DFT results

compound	symmetry	system	functional	remark	result
Ge$_{3}$Se$_{2}$Te	P-3m1	-	rev-vdW-DF2	-	theoretical minimum direct band gap 0.17 eV
Co$_{3}$Sn$_{2}$Ti$_{2}$	R3m	-	r2SCAN meta-GGA	the magnetic order is undecided	site magnetic moment (max.) 1.38 μ_B; magnetic polarization J 0.00 T; magnitude of the spin polarisation of the Fermi-level density of states 0.00 %
N$_{16}$RuTi$_{7}$Zn$_{8}$	P1	spin-paired calculation	r2SCANh	-	mass per unit volume 5.14 g/cm^3
Y2CuGeBi	P63/mmc	-	r2SCAN meta-GGA	-	net magnetization 0.0 Bohr magnetons per atom
O$_{16}$RuSn$_{7}$	C2	-	r2SCANh	-	theoretical band gap 1.6 eV
HfPt$_{4}$	P4/mmm	-	r2SCAN meta-GGA	-	formation energy from the elements -0.9 eV/atom
Ba$_{2}$HoO$_{6}$Sb	Fm-3m	-	r2SCAN+rVV10	-	bulk modulus B 153 GPa
V3AsN	Cmcm	-	DFT (PBEsol)	-	modulus of rigidity (G) 82 GPa; elastic modulus 218 GPa
Ag$_{8}$Al$_{2}$Cd	C2/m	-	r2SCAN meta-GGA	-	mass per unit volume 9.10 g/cm^3; formation energy ΔE$_{cp}$ relative to the most competing phases 19 meV atom⁻¹; cohesive energy of the solid 2.88 eV/atom; D(E$_{F}$) 0.24 per eV per atom
FeGaMn$_{4}$(001)	C2/m	-	the study of adsorption in BEEF-vdW (on RPBE's structures)	-	BEEF-vdW ensemble spread of the H* binding energy 0.07 eV; BEEF-vdW ensemble spread in ΔE$_{ads}$(CH$_{3}$) 0.18 eV; σ$_{BEEF}$-vdW(ΔE$_{ads}$(H) − ΔE$_{ads}$(CH$_{3}$)) 0.16 eV
LaSn$_{5}$	Immm	-	r2SCAN+rVV10	-	particle elongation (Gibbs–Wulff construction) 1.15; flatness of the crystal's equilibrium form 1.107; surface area fraction of the dominant form on the equilibrium crystal shape 31 %; average surface energy of the equilibrium crystal shape 0.72 J m⁻²; formation energy of a 5 nm nanoparticle -0.228 eV/atom; particle sphericity from the Wulff construction 0.94
CdZn3Ni36O40	P-1	-	HSE06 hybrid DFT	-	volume 9 Å³/atom
B$_{32}$Fe$_{8}$Ga$_{2}$OSc$_{6}$	Cm	spin-paired calculation	r2SCAN meta-GGA	-	volume 9 Å³/atom
In(CH$_{2}$N$_{2}$)(CH$_{3}$PO$_{3}$N$_{2}$)(CH$_{5}$PO$_{3}$N$_{2}$)$_{2}$(OH)·2H$_{2}$O	P1	-	HSE06+D3	-	theoretical band gap 5.3 eV
CaLi$_{2}$O$_{4}$Si(001)	I-42m	-	HSE06, as a correction to r2SCAN	-	HSE06 electron affinity -1.27 eV; HSE06 E$_{vac}$ − E$_{VBM}$ at the most stable surface 5.95 eV
Cr$_{4}$Re(312)	I4/m	-	r2SCAN meta-GGA	-	work function 4.1 eV
L12 Al$_{3}$Y	-	-	r2SCAN meta-GGA	-	bulk modulus B 82 GPa
As$_{8}$In$_{7}$S$_{32}$Sb	I-4	-	HSEsol	-	net magnetization 0.0 Bohr magnetons per atom
Ag2SiS3	P21/c	-	r2SCANh	-	formation energy from the elements -0.5 eV/atom
AsAu$_{3}$N$_{20}$O$_{56}$(100)	P-1	-	r2SCAN+rVV10	-	surface energy per unit area 0.3 J m⁻²
BiIrS	P2$_{1}$3	-	HSE06 hybrid DFT	-	volume 19 Å³/atom
F$_{2}$N$_{5}$PS$_{3}$	R3m	Li$_\text{i}$ defect	the study of a defect in HSE06 (with r2SCAN+rVV10's lattice and size correction)	-	HSE06 donor ionization energy 1.41 eV; acceptor transition level of the defect above the valence band maximum (HSE06) 3.23 eV; deepest defect level from the nearest band edge (HSE06) 1.41 eV
Bi2Si3O9	P63/m	(0001) surface	the study of adsorption in HSE06 (starting from r2SCAN's structures)	-	hybrid-DFT (HSE06) adsorption energy for *H 0.59 eV
NiSSn	P2$_{1}$3	-	HSE06 hybrid DFT	-	theoretical band gap 0.1 eV
GdHS$_{2}$(001)	P2$_{1}$/m	-	r2SCAN+rVV10	-	surface energy per unit area 0.3 J m⁻²
Ni$_{2}$RbS$_{2}$	I4/mmm	-	r2SCAN meta-GGA	the magnetic order is undecided	net magnetization 0.6 Bohr magnetons per atom
N$_{40}$PtSi$_{29}$	P1	-	r2SCAN meta-GGA	-	net magnetization 0.0 Bohr magnetons per atom
Ba$_{5}$ClO$_{12}$P$_{3}$(0001)	P6$_{3}$/m	-	r2SCAN meta-GGA	-	surface energy per unit area 0.6 J m⁻²
LiO$_{2}$RbSn(001)	C2/m	-	r2SCAN+rVV10	-	H$_{2}$O adsorption energy with the functional used in this calculation -0.81 eV
Y3TaO4Br6	P63/m	no spin	r2SCAN+rVV10	-	volume 22 Å³/atom
In$_{3}$MgRh$_{3}$	R-3m	-	r2SCAN+rVV10	-	particle elongation (Gibbs–Wulff construction) 1.06; flatness of the crystal's equilibrium form 1; average surface energy of the equilibrium crystal shape 1.495 J m⁻²; formation energy of a 5 nm nanoparticle -0.306 eV/atom; particle sphericity from the Wulff construction 0.93
GaLaO$_{4}$Sr	P2$_{1}$2$_{1}$2$_{1}$	-	an estimate of Ce³⁺'s light (r2SCAN+U ΔSCF and a learned potential's force constants, scaled to measurement)	-	estimated Ce³⁺ 5d→4f emission energy 3.02 eV